Task: estimate the r2SCAN result for CdHg2SeTe2(100) in Cmc2_1 (20.2 Å film).
Answer: ionization potential (IP) 5.36 eV

Task: estimate the TASK result for a 2D form of HfTiSnS6 in Cm (2 layers) (remark: doubtful).
Answer: ionization potential (IP) 6.91 eV

Q: What does HSEsol give for AcHO2(010) in P2_1/m (12.2 Å film)?
A: The ionization potential (IP) is 4.71 eV.

Task: estimate the HSE06 result for a 2D form of ordered In0.5Al0.5Cl3.
Answer: ionization potential (IP) 8.95 eV

Q: What does r2SCAN+D3(BJ)-ATM give for the (001) surface of IrBiSe in P213 (12.6 Å film)?
A: The ionization potential (IP) is 4.74 eV.

Q: What does TASK give for the (110) surface of GeSi3 in I-42d (11.6 Å film, hydrogen-capped)?
A: The ionization potential (IP) is 4.65 eV.

Task: estimate the HSE06 result for ordered Cd0.6Zn0.4Se0.4Te0.6(010) in Imm2 (8.7 Å film).
Answer: ionization potential (IP) 5.68 eV

Task: estimate the r2SCAN+D3(BJ) result for a 2D form of HfSn4SSe9 in Cm (2 layers) (remark: doubtful).
Answer: ionization potential (IP) 6.12 eV

Task: estimate the HSE06 result for CdHg2Se3(010) in Cc (19.5 Å film).
Answer: ionization potential (IP) 5.79 eV

Q: What does HISS give for the (010) surface of HgZn2SSe2 in Cm (4.0 Å film)?
A: The ionization potential (IP) is 6.64 eV.

Q: What does r2SCAN+D3(BJ) give for the (100) surface of Mg2Zn3S5 in I-4m2 (5.8 Å film)?
A: The ionization potential (IP) is 6.00 eV.

Q: What does vdW-DF3-opt2 give for the (010) surface of HgZn2Te3 in Imm2 (19.7 Å film)?
A: The ionization potential (IP) is 5.10 eV.

Q: What does PBEsol give for MgSnZn2O4(010) in Cm (5.0 Å film)?
A: The ionization potential (IP) is 4.84 eV.

Q: What does PBEsol give for CsNaHgTe2(100) in I-4m2 (7.1 Å film)?
A: The ionization potential (IP) is 3.91 eV.

Task: estimate the HSE06 result for a film with its surfaces parallel to the (11-20) planes of MgLa2HfO6 (about 11 Å thick, with Se for the outermost O).
Answer: ionization potential (IP) 7.53 eV

Task: estimate the HSE06 result for NaAg4Cl5(100) in I4/mmm (3.9 Å film).
Answer: ionization potential (IP) 6.94 eV